Computed values

| Formula | Space group | Theory | Remark | Net magnetic moment [μB per atom] |
|---|---|---|---|---|
| Mg₅I₂O₁₂ | R3̄, rhombohedral | r2SCAN meta-GGA | - | 0.00 |
| TiUO₅ | Pma2, orthorhombic | r2SCAN+rVV10 | - | 0.00 |
| Tl2TeCl6 | P21/c | GGA-PBE | - | 0.00 |
| GaBiTeO₆ | P312, trigonal | r2SCAN meta-GGA | - | 0.00 |
| Zn₂Ca₂P₂Te | R3̄m, rhombohedral | r2SCAN+rVV10 | - | 0.00 |
| Pt₇Gd₂Cs | R3̄m, rhombohedral | r2SCAN meta-GGA | - | 1.39 |
| PdCaK₂F₆ | R3̄, rhombohedral | r2SCAN meta-GGA | - | 0.00 |
| Cs2RbScBr6 | Fm-3m | r2SCAN meta-GGA | - | 0.00 |
| GdOF (gadolinium oxyfluoride) | R3̄m, rhombohedral | HSE06 hybrid DFT | - | 0.00 |
| Sm(OH)2Br | P21/m | vdW-DF-cx | 4f moments left out | 0.00 |
| TiScSiP | Pmmn, orthorhombic | r2SCAN meta-GGA | - | 0.00 |
| ScZnYO₄ | R3m, rhombohedral | HSE06 hybrid DFT | - | 0.00 |